Simulation summary

[r2SCAN] rhombohedral indium gallium zinc oxide (ZnInGaO₄) in R3m, Ta(In), ordered structure, +2 charge state: displacement of Ta from the lattice site = 0.08 Å
[ωB97M-V/SMD//B3LYP-D4] the aqueous cleavage of the Ge-O bond of GeCl(OH)2-OGeH3 (a cluster model of GeO2) by OH⁻, 3 further explicit waters, etchant at 1 mol/L, associative path (remark: this method missed its lab check; the change with temperature is unreliable): Gibbs energy barrier at 80 °C (largest rise from the reactants or any minimum reached first) = 61.3 kJ/mol, log10 of the Eyring rate per bond in s⁻¹ (80 °C, 1 mol/L of etchant) = 3.8
[PBEsol + Boltzmann transport with electron-phonon scattering] Ni2ScAl in Fm-3m (remark: the same calculation in r2SCAN missed its lab check): phonon-limited resistivity at 295 K = 12.9 μΩ cm, electron mean free path at 295 K, as ρλ over the phonon-limited resistivity = 6.87 nm
[r2SCAN on HSE06 geometries] silicon (Si), Mnᵢ, charge +2, spin 5/2, about Td symmetry, nucleus: Si with 4 Si at 2.36 to 2.43 Å and 1 Mn at 2.77 Å, 2.77 Å from the atom with the most spin, mean of 6 alike (remark: the isotropic part lacks core polarization): isotropic ²⁹Si hyperfine coupling a = -4.10 MHz, axial ²⁹Si hyperfine coupling b (A∥ = a + 2b) = -1.29 MHz
[rev-vdW-DF2] zinc cluster (n = 5) on a bare alpha-phase Al₂O₃(0001) substrate, no chemical reaction with the support (remark: the same calculation in r2SCAN+rVV10 missed its lab check; the flat form isn't level): energy of the heaped or upright form less the flat-lying form = -0.13 eV
[PBEsol] cubic molybdenum (Mo) in Im3̄m, cobalt as a solute on the (110) face, Co terrace adatom, non-reconstructed (5 4 1̄) slab, steps ∥ [11̄1], 11.5 Å terraces, 8.1 Å of step per adatom (remark: converged only to about 0.04 eV): change in the work function from the clean surface's = -0.15 eV
[r2SCAN-D4/SMD//B3LYP-D4 with 12 explicit outer waters] ligand substitution in aqueous medium ([Sn(OH)₄(H₂O)₂] + H⁺ + HSO₄⁻ ⇄ [Sn(SO₄)(OH)₂(H₂O)₃] + H₂O), ligand, in any protonation state: sulfate (remark: not checked against measurements, and ωB97M-V/SMD's mean absolute error on binding constants is 1.8 log units): log10 of the equilibrium constant at 25 °C = 2.4
[HSE06] monoclinic ZrO2 in P21/c, Cu on Zr's site, charge -2, spin 1/2, about C1 symmetry, nucleus: Zr with 7 O at 1.99 to 2.29 Å, 3.75 Å from the atom with the most spin (remark: not checked against measurements): quadrupole coupling eQVzz/h of ⁹¹Zr = -31.5 MHz, field-gradient asymmetry η = 0.62